Computed values

With GAM, we obtain for Pd<sub>13</sub>Pt<sub>2</sub>Au<sub>18</sub> in C2 (far configuration) (remark: doubtful: it includes the strain energy of another functional's geometry) an interaction energy of the pair (negative for attraction) of 0.026 eV.
Calculations on Al21Si2P10As9 in P3 (far pair) with DFT-HSE06 (remark: doubtful: it includes the strain energy of another functional's geometry) yield an interaction energy of the pair (negative for attraction) of -0.125 eV.
Calculations on Zr<sub>7</sub>TiCo<sub>4</sub> in C2/m (two solute atoms near each other) with MACE-MPA-0 (machine-learned potential) yield an interaction energy of the pair (negative for attraction) of -0.079 eV.
Calculations on Ga<sub>7</sub>NiSb<sub>8</sub> in Fmm2 (two solute atoms near each other) with r²SCAN+rVV10 (remark: doubtful) yield an interaction energy of the pair (negative for attraction) of 0.015 eV.
Calculations on Ag<sub>25</sub>Ge<sub>2</sub> in Immm (two solute atoms near each other) with OFR2 (remark: doubtful: it includes the strain energy of another functional's geometry) yield an interaction energy of the pair (negative for attraction) of -0.006 eV.
Calculations on PdW15 in Cmmm (middle pair) with r²SCAN+SOC (remark: doubtful: it includes the strain energy of another functional's geometry) yield an interaction energy of the pair (negative for attraction) of -0.046 eV.
Calculations on Ga<sub>2</sub>Al<sub>9</sub>InP<sub>6</sub>Sb<sub>6</sub> in Pm (far configuration) with HISS (remark: doubtful: it includes the strain energy of another functional's geometry) yield an interaction energy of the pair (negative for attraction) of 0.011 eV.
Calculations on Sn<sub>2</sub>Si<sub>6</sub>C<sub>2</sub>Ge<sub>5</sub>P in P1 (two solute atoms near each other) with DFT-r2SCAN (remark: doubtful) yield an interaction energy of the pair (negative for attraction) of 0.181 eV.